Computed values

r2SCAN predicts that orthorhombic Y$_{2}$Ir$_{2}$Zn (Immm, #71) has a bulk modulus of 129 GPa.

HSE06 gives DyYGeCl2 (P3m1) (remark: 4f levels left out) a calculated least direct gap of 0.94 eV.

r2SCAN+rVV10 predicts that BaSb2Te4 (Cmcm) has an elastic constant (C44) of 10.3 GPa, an elastic constant (C55) of 20.1 GPa and an elastic constant (C66) of 34.7 GPa.

r2SCAN predicts that orthorhombic ScRh$_{3}$Si$_{2}$ (Imma, #74) has an elastic constant (C11) of 404 GPa, an elastic constant (C12) of 117 GPa, an elastic constant (C13) of 118 GPa, an elastic constant (C22) of 322 GPa, an elastic constant (C23) of 90.6 GPa and an elastic constant (C33) of 264 GPa.

r2SCAN predicts that cubic SrTl$_{3}$ (Pm$\bar{3}$m, #221) has a volume of 30.3 Å³/atom.

r2SCAN+rVV10 shifted to the HSE06 gap predicts that orthorhombic Rb$_{2}$PtSb$_{2}$ (Cmcm, #63) has a refractive index at long wavelengths of 3.17, an electronic permittivity of 10.0, a refractive index at 589 nm of 3.53, a birefringence at long wavelengths of 0.595, a birefringence at 589 nm of 1.260 and an onset of direct absorption at 1 per μm of 1.27 eV.

r2SCAN+rVV10 gives gamma-ZnCl$_{2}$ a mean Bader basin volume (Zn) of 12.4 Å³ and a mean Bader basin volume (Cl) of 29.2 Å³.

r2SCAN gives monoclinic Dy$_{2}$CoSi$_{2}$ (C2/m, #12) a bulk modulus of 102 GPa.